With rev-vdW-DF2, we obtain for tetragonal CdSn3O4 (space group P4mm, #99) a harmonic mean of the directional hole effective masses of 0.905 m₀.
With GGA-PBE, we obtain for orthorhombic YInGaN3 (space group Imm2, #44) (remark: doubtful) a harmonic mean of the directional hole effective masses of 0.493 m₀.
With r2SCAN+D4, we obtain for cubic magnesium methanide (space group Fm-3m, #225) (-3.6% strain along the [001] axis, no transverse cell relaxation) a harmonic mean of the directional hole effective masses of 0.432 m₀, an energy difference ΔE with respect to the unstrained lattice of 17.26 meV per atom and a longitudinal stress in uniaxial tension (+) or compression (−) of -11.94 GPa.
With GGA-PBEsol, we obtain for β-quartz GeO2 (space group P6222) (remark: doubtful) a harmonic mean of the directional hole effective masses of 3.486 m₀.